Calculated properties

Q: What does MS-B86bl give for the Mg7InSn2 (1 0 0) surface (space group I4/mmm) (4.8 Å film)?
A: The density of states within about 0.2 eV of the Fermi level is 0.489 states/eV per atom.

Q: What does DFT-HSE06 give for the HfTiNbN3 (11-20) surface (space group P3m1) (6.2 Å film) (remark: doubtful: it includes the strain energy of another functional's geometry)?
A: The surface energy is 2.59 J/m2.

Q: What does HISS+SOC give for an As-for-P substitution (next to 3 Al and 1 Ga) in Ga2AlPSb2 (space group P1) (1 in 6)?
A: The computed widest gap near the Fermi level is 0.960 eV and the computed gap between filled and empty levels is 0.960 eV.

Task: estimate the DFT-HSE06 result for a Zn-for-Fe substitution (13-fold site) in Fe5Al8 (space group I-43m) (1 in 10).
Answer: density of states within about 0.4 eV of the Fermi level 0.281 states/eV per atom, spin polarisation near the Fermi level -1.13 %, net spin moment of the cell 20.8 μB and largest spin moment on one atom 2.880 μB

Q: What does r²SCAN+rVV10 give for a Mg-for-Cu substitution (site 2 of 2) in Ni2Ag2Cu2Al9 (space group P3m1) (1 in 6)?
A: The substitution energy is 1.77 eV.

Task: estimate the r²SCAN+SOC result for a neutral Ge self-interstitial in GeSi3C3Sn (space group P3m1) (48-atom cell, from the pure elements) (remark: doubtful: it includes the strain energy of another functional's geometry).
Answer: formation energy 1.60 eV

Q: What does rVV10 give for Ta4WSe10 (space group Cm)?
A: The formation energy is -0.68 eV/atom.

Task: estimate the DFT-PBEsol result for the MgY2Rh3 (10-10) surface (space group P-3m1) (4.0 Å film) (remark: doubtful).
Answer: density of states within about 0.2 eV of the Fermi level 0.552 states/eV per atom

Task: estimate the r²SCAN+rVV10 result for Ge2MgSb7Te14 (space group Cm) (far pair) (remark: doubtful: the cells may differ in a second way, such as a distortion that only some of them made, so their differences needn't come from the stated change).
Answer: computed widest gap near the Fermi level 0.479 eV

Q: What does MACE-MPA-0 (machine-learned potential) give for the GeSiCSn (0 1 0) surface (space group Pmm2) (5.6 Å film)?
A: The surface energy is 0.90 J/m2.

Task: estimate the PET-OMat-S (machine-learned potential) result for Li6NCl3 (space group P-3m1).
Answer: formation energy -1.35 eV/atom

Task: estimate the WC result for In2BiTe (space group Cmcm).
Answer: density of states within about 0.2 eV of the Fermi level 0.319 states/eV per atom